Computed values

HfO2: the (−111) surface of monoclinic HfO2 with 2 F and 2 H added, and 1 O removed, structure 64a9ac
functional: PBEsol
E − E_start: -2.51 eV

(100) TlBaOBr surface (No. 12)
functional: rev-vdW-DF2
VBM depth below vacuum: 5.5 eV

Ca-Pt-Au compound Ca2PtAu (No. 225)
functional: r²SCAN
V/N: 22 A^3/atom

RaNi12B6 (Cmc21)
functional: r²SCAN
density: 8.24 g cm⁻³
energy relative to competing phases: -4 meV atom⁻¹
energy of cohesion: 5.25 eV/atom
total DOS at the Fermi energy: 0.38 per eV per atom

NiThTe (P-3m1)
functional: r2SCAN+rVV10
net magnetization: 0.0 μB per atom

Nb2WO6(SeO3)2 (C2), (001) surface
functional: HSE06, with the vacuum from r2SCAN+rVV10
HSE06-calculated ionization energy (IE): 7.49 eV
EA (HSE06, most stable surface): 2.80 eV

Be4P6N12S (No. 8)
functional: r²SCAN
density: 2.98 g cm⁻³
energy relative to competing phases: 289 meV atom⁻¹
energy of cohesion: 4.77 eV/atom

Cs2Cu7Te2Se4 (No. 35)
functional: r²SCAN
V/N: 23 A^3/atom

ThTeIF (P21/m)
functional: r2SCAN+D4
net magnetization: 0.0 μB per atom

Er-Cu-Al compound ErCu4Al (No. 65)
functional: r²SCAN
remark: 4f moments left out
net magnetization: 0.0 μB per atom

La-Ni compound LaNi3 (No. 166), (0001) slab
functional: PET-MAD, on a structure that it relaxed and DFT didn't
MLIP adsorption energy E_ads of H at the MLIP-relaxed geometry: -1.02 eV
MLIP adsorption energy E_ads of O at the MLIP-relaxed geometry: -1.30 eV
MLIP adsorption energy difference (H minus O) at MLIP-optimized geometries: 0.28 eV

Sr2SCl2 (P-3m1)
functional: r2SCAN+rVV10
net magnetization: 0.0 μB per atom